Computed values

SevenNet-0 (machine-learned potential) run on Pt5 Sn2 in P4/mmm, Au_Pt defect (12-fold site), 1 in 20 finished: substitutional energy = 0.44 eV
LDA run on L12 NbRu3, Sc_Nb defect, 1 in 8 (remark: doubtful: it includes the strain energy of another functional's geometry) finished: substitutional energy = 0.35 eV
PBEsol run on matlockite-type europium(III) oxychloride, N_O defect, 1 in 8 finished: substitutional energy = 4.58 eV
r2SCAN-L run on LaScGa6 in P4/mmm, Hg substituting for Ga (next to 8 Ga and 4 La), 1 in 24 (remark: doubtful: it includes the strain energy of another functional's geometry) finished: substitutional energy = 0.35 eV
TPSS run on Hf1 Mg1 N2 in I41/amd, Zn_Mg defect, 1 in 8 (remark: doubtful: it includes the strain energy of another functional's geometry) finished: substitutional energy = 2.33 eV
r²SCAN run on In7P3As3Sb in Imm2, S substituting for P (site 2 of 3), 1 in 6 finished: substitutional energy = 0.10 eV
rVV10 run on Mo3 Te8 Ti1 in Pmm2, Sb_Te defect (site 3 of 4), 1 in 16 finished: substitutional energy = 1.08 eV
r²SCAN run on Ba1 S3 Sr2 in Immm, Cl_S defect (site 1 of 2), 1 in 15 finished: substitutional energy = 0.60 eV
r2SCAN-L run on Zr6BiSb in Pm-3, Ag substituting for Bi, 1 in 4 (remark: doubtful: it includes the strain energy of another functional's geometry) finished: substitutional energy = 0.81 eV
HSE06 run on Cu1 Hf1 S3 Tl1 in Cmcm, Br_S defect (3-fold site), 1 in 18 (remark: doubtful) finished: substitutional energy = 0.95 eV
HSE06 run on WAs2 in C2/m, Fe substituting for W, 1 in 12 finished: substitutional energy = 1.39 eV
PBEsol run on Ca3 Pd4 Sn2 in C2/m, Si_Sn defect, 1 in 8 finished: substitutional energy = 0.03 eV
PBEsol run on CaLaAgSi3 in Fmmm, As substituting for Si (site 1 of 2), 1 in 12 finished: substitutional energy = -0.10 eV
LDA run on Cu6 In1 O8 in I4/mmm, S_O defect, 1 in 16 (remark: doubtful: it includes the strain energy of another functional's geometry) finished: substitutional energy = 2.59 eV
rVV10 run on Bi1 Ga1 Sb2 Te6 in P1, Se_Te defect (site 2 of 6), 1 in 18 (remark: doubtful: the cells may differ in a second way, such as a distortion that only some of them made, so their differences needn't come from the stated change) finished: substitutional energy = -0.59 eV
MACE-MPA-0 (machine-learned potential) run on Pb5SnS5Se in P3m1, Cl substituting for Se, 1 in 4 finished: substitutional energy = -0.68 eV
LDA run on Pb6 S5 Se1 in Pmmm, P_S defect (site 3 of 3), 1 in 10 (remark: doubtful: it includes the strain energy of another functional's geometry) finished: substitutional energy = 1.75 eV
PBEsol run on ordered In0.5Ga0.5N in Pc, As_N defect (site 3 of 4), 1 in 16 finished: substitutional energy = 1.65 eV
MACE-MPA-0+D3(BJ) (machine-learned potential) run on TiO2 (titania) in P3121, Cl_O defect, 1 in 18 finished: substitutional energy = 2.25 eV
GAM run on Al2 Cu1 Ni3 Ti2 in P3m1, Ag_Ni defect (next to 3 Al, 1 Cu, 3 Ni and 4 Ti), 1 in 12 (remark: doubtful: it includes the strain energy of another functional's geometry) finished: substitutional energy = 1.82 eV
MACE-MPA-0 (machine-learned potential) run on Al1 Cr6 P1 in Pm-3, Se_P defect, 1 in 4 finished: substitutional energy = 2.58 eV
PBEsol run on double perovskite NaLaFeWO6, Zr_La defect, 1 in 4 finished: substitutional energy = 1.54 eV
PBEsol run on ZnO (zinc(II) oxide) in P3m1, Al_Zn defect (site 4 of 5), 1 in 15 finished: substitutional energy = -2.81 eV
PET-OMat-S (machine-learned potential) run on Co2B (dicobalt boride) in I4/mcm, Zn_Co defect, 1 in 16 finished: substitutional energy = 0.66 eV